{"compound": "Y2RhIr", "space_group": "Fm-3m", "method": "linear response in r2SCAN", "r2SCAN electron-phonon coupling strength": 0.07}
{"compound": "KMgSb", "space_group": "P4/nmm", "method": "HSE", "theoretical direct gap Eg^dir [eV]": 1.87, "D_calc [g/cc]": 3.20, "decomposition energy ΔEd (compound minus competing phases) [meV per atom]": -119}
{"compound": "CaSc2NiC4", "space_group": "Immm", "method": "r²SCAN", "magnetic moment per atom [Bohr magnetons per atom]": 0.1}
{"compound": "Tl2Bi2TeSe3", "space_group": "R3m", "method": "r²SCAN", "magnetic moment per atom [Bohr magnetons per atom]": 0.0}